First-principles data

## WO3 (space group Pm-3m)
DFT (LDA) results
Hill-averaged shear modulus G<sub>H</sub>: 135.4 GPa
isotropic Young's modulus in the Voigt–Reuss–Hill (VRH) scheme: 346.3 GPa
c<sub>11</sub>: 684.0 GPa
c<sub>12</sub>: 48.99 GPa
c<sub>44</sub>: 70.09 GPa

## Mo<sub>3</sub>CrO<sub>12</sub> (space group Pm, #6)
rVV10 results
maximum first-shell bond length around oxygen: 1.946 Å

## TiSnBa<sub>2</sub>O<sub>6</sub> (space group P4/mmm, #123), relaxed from P4/mmm
MACE-MPA-0 (machine-learned potential) results
ΔE<sub>f</sub>: -2.8 eV atom⁻¹

## Co<sub>7</sub>LaO<sub>12</sub> (space group Im-3, #204)
PBE+U results
magnetization M: 0.1 μB per atom